SnGeBi2Sb2Te8 (C2/m); LAK (remark: doubtful: it includes the strain energy of another functional's geometry); E_f: 0.11 eV per atom
Al2NiCo (P21), (001) surface, 4.6 Å thick layer; DFT-r2SCAN; avg. NN distance rNN: 2.340 Å; slab thickness between the outermost nuclei: 3.022 Å; minimum interatomic distance: 2.331 Å
TaNbC2 (R-3m), (010) surface, 6.3 Å film; DFT-PBE; vacuum work function: 4.16 eV
IrNi2CuPtAl5 (Cm); MACE-MPA-0 (machine-learned potential); E_f: -0.62 eV per atom
SnCu3 (P63/mmc), (0001) surface, 8.5 Å thick layer; DFT-PBEsol (remark: doubtful); vacuum work function: 4.61 eV
L10 PdFe (P4/mmm), (110) surface, 5.7 Å thick layer; DFT-PBE; E_surf: 1.77 J m-2
IrRh3O8 (C2/m), neutral rhodium vacancy (V_Rh) (site 2 of 2), 24-atom supercell, elemental reference states; SCAN (remark: doubtful: it includes the strain energy of another functional's geometry); formation energy: 5.95 eV
LuLaO3 (P3m1), (11-20) surface, 3.8 Å thick layer; HSE06@PBE; calculated band gap Eg: 4.44 eV [expt.: bulk LuLaO3 (perovskite, Pnma): optical gap = 5.6 eV]
Zr3CN2 (I4/mmm); DFT (LDA); electronic DOS in a window of about ±0.4 eV centered on the Fermi energy: 0.253 states/eV per atom
Ag (Fm-3m); revPBE; electronic DOS in a window of about ±0.4 eV centered on the Fermi energy: 0.276 states/eV per atom; direction-averaged Drude plasma frequency: 9.252 eV; ρ × λ (directional average): 8.324 10⁻¹⁶ Ω m² [expt.: plasma energy = 9.1 eV (Drude, interband term separate)]
α-Si3N4, neutral nitrogen vacancy (V_N) (site 1 of 4), supercell of 28 atoms; DFT-PBE; net spin magnetisation per cell: 1 Bohr magnetons; maximum local spin moment: 0.093 Bohr magnetons
Mn2AsPS6, nanosheet; DFT-HSE06 (remark: doubtful); E_vac − E_VBM: 4.93 eV